Compound  Space group  Case  Method  Remark  Result
CrLiKO4  I-4  (100) surface, 11.0 Å film  DFT (PBEsol)  -  surface energy 0.16 J/m2
hollandite-type Cr4KO8  -  neutral Cr vacancy, 26-atom cell  HSEsol  -  net spin magnetisation per cell 12 μ_B; maximum local spin moment 1.919 μ_B
VZr2Se6  C2/m  -  r2SCAN+D3(BJ)  -  bulk elastic modulus 32 GPa
CdAgCsTe2  I-4m2  (100) surface, 6.8 Å film  N12-SX  -  CBM depth below vacuum 3.00 eV
BaScCuSe3  P21/m  Bi substituting for Se (next to 1 Cu and 2 Sc), 1 in 12  r2SCAN meta-GGA  -  ΔE_sub 3.52 eV
NaTaBr6  C2/m  sheet, 1 layer  r2SCAN+D3(BJ)  -  formation energy -1.36 eV/atom
MoRhO5  Pmma  -  HSE06 hybrid DFT  -  maximum local spin moment 0.213 μ_B
Ta4TiC5  R-3m  -  r2SCAN meta-GGA  -  lattice parameter along the a axis 3.142 Å; lattice constant c 38.36 Å
CuCo3  -  (11-20) surface slab, about 7 Å thick ({110} on the underlying cubic axes), with Pd for the outermost Cu  DFT (PBEsol)  -  net spin moment 1.30 μ_B/atom
ordered PbS0.2Se0.4Te0.4  I4mm  (100) surface, 9.3 Å film  HSE06 hybrid DFT  -  mean distance to the closest neighbouring atom 2.894 Å; slab thickness between the outermost nuclei 6.419 Å; minimum nearest-neighbour distance 2.682 Å
ZnCu2Br4  P-42m  -  PET-OMat-S+D3(BJ) (machine-learned potential)  -  Hill shear modulus 11.43 GPa; E_VRH 30.54 GPa; elastic stiffness constant C11 39.70 GPa; elastic stiffness constant C12 25.23 GPa; elastic stiffness constant C13 27.93 GPa; elastic stiffness constant C33 38.50 GPa
Al3Cu12Ge  Im-3m  -  PET-OMAD-S (machine-learned potential)  -  formation energy -0.15 eV/atom
ordered Mg0.5Zn0.5Zr2  P4/mmm  (110) surface, 4.4 Å film  DFT (PBEsol)  -  calculated VBM–CBM gap 0.00 eV
Ir3ScB2  P6/mmm  -  HSE06 hybrid DFT  doubtful: the cell's symmetry or starting geometry may have kept it from a lower structure  DOS within ~0.4 eV of E_F 0.176 states/eV per atom
Zn6S5Se  P31m  -  r2SCAN meta-GGA  -  calculated min. direct gap 2.594 eV
NbVO4  C2/m  -  PBEsol+DMFT  -  maximum dynamically screened moment of a d shell in the paramagnetic state 1.918 μ_B; largest instantaneous d-electron local moment 2.134 μ_B